Simulation summary

Compound, Space group, System, Functional, Remark, E_form [eV]
Zr2N2O, I4/mmm, "neutral N vacancy, 25-atom cell, from the pure elements", LDA, doubtful: it includes the strain energy of another functional's geometry, 4.28
B8 aluminum phosphide, -, "neutral P self-interstitial, 48-atom cell, P-rich growth conditions", r2SCAN, -, 2.63
H2ZnSO5, "C2/c, No. 15", "neutral Zn antisite on the S site, 36-atom cell, μi = μi(pure element)", HSE06, doubtful: it includes the strain energy of another functional's geometry, 9.71
Ca2HfPt7P3, "I-4m2, No. 119", "neutral Pt vacancy (site 1 of 4), 26-atom cell, μi = μi(pure element)", r2SCAN, -, 2.04
TaWMoSi6, I4mm, "neutral Ta-on-W antisite, 36-atom cell, from the pure elements", r2SCAN-L, doubtful: it includes the strain energy of another functional's geometry, -0.18
ordered Sn0.5Ge0.5, "R3m, No. 160", "neutral Sn vacancy (site 4 of 7), 42-atom cell, Sn-rich growth conditions", SevenNet-0 (machine-learned potential), -, 0.26
Ag6Cu5Al, "Amm2, No. 38", "neutral O interstitial, 36-atom cell, μi = μi(pure element)", r2SCAN+rVV10, doubtful, -2.59
WTiMo2S8, "Imm2, No. 44", "neutral Mo vacancy, 24-atom cell, μi = μi(pure element)", HSE06+D3(BJ), doubtful: it includes the strain energy of another functional's geometry, 7.04
Ca2Pd9Sb4, P-3m1, "neutral Pd vacancy (next to 3 Ca, 5 Pd and 3 Sb), 45-atom cell, from the pure elements", optB88-vdW, doubtful: it includes the strain energy of another functional's geometry, 0.03
Ir2CuAl4, "R-3m, No. 166", "neutral Al vacancy (10-fold site), 49-atom cell, μi = μi(pure element)", HSE06, doubtful: it includes the strain energy of another functional's geometry, 2.16
YSc4Ir5, "P4/mmm, No. 123", "neutral Sc antisite on the Y site, 40-atom cell, μi = μi(pure element)", PBEsol, -, -0.46
Mg2Ag3In, "Cmmm, No. 65", "neutral H interstitial, 36-atom cell, μi = μi(pure element)", r2SCAN-L, doubtful: it includes the strain energy of another functional's geometry, 0.60
ScZr2InN, "P4/mmm, No. 123", "neutral N vacancy, 30-atom cell, μi = μi(pure element)", PBEsol, -, 4.31
Li7AuN2, "Cmmm, No. 65", "neutral N vacancy, 40-atom cell, μi = μi(pure element)", r2SCAN, doubtful, 1.63
LaAg5, "F-43m, No. 216", "neutral La antisite on the Ag site (16-fold site), 24-atom cell, La-rich growth conditions", PBEsol, -, 0.45
YTi3Pd12, "P4/mmm, No. 123", "neutral Pd vacancy (site 5 of 5), 32-atom cell, μi = μi(pure element)", PBEsol, -, 2.34
Hf2Fe2Zn, "P4/mbm, No. 127", "neutral Zn vacancy, 30-atom cell, μi = μi(pure element)", N12, doubtful: it includes the strain energy of another functional's geometry, 3.14
LiSc2BiO6, "R3, No. 146", "neutral Bi vacancy, 40-atom cell, μi = μi(pure element)", MACE-MPA-0+D3(BJ) (machine-learned potential), -, 8.90
Zr3Pt2AuAl3, P31m, "neutral Au vacancy, 54-atom cell, from the pure elements", HSE06, doubtful: it includes the strain energy of another functional's geometry, 2.87
Ru3IrCu2Al6, "P4/mmm, No. 123", "neutral Ru vacancy (14-fold site), 48-atom cell, μi = μi(pure element)", MACE-MPA-0 (machine-learned potential), -, 1.47
CrPtPd6, "P4/mmm, No. 123", "neutral Pd vacancy (site 2 of 2), 32-atom cell, μi = μi(pure element)", r2SCAN+rVV10, doubtful: it includes the strain energy of another functional's geometry, 1.51
Ti3MoSi4, "Pm, No. 6", "neutral Ti antisite on the Mo site, 32-atom cell, μi = μi(pure element)", OFR2, doubtful: it includes the strain energy of another functional's geometry, -1.15
Ta3Nb2TiC6, "P-1, No. 2", "neutral Ti antisite on the Ta site (site 2 of 2), 24-atom cell, μi = μi(pure element)", LDA, doubtful: it includes the strain energy of another functional's geometry, -0.49
double perovskite Ca2CoWO6, -, "neutral O vacancy (site 1 of 3), 40-atom cell, μi = μi(pure element)", r2SCAN, -, 5.52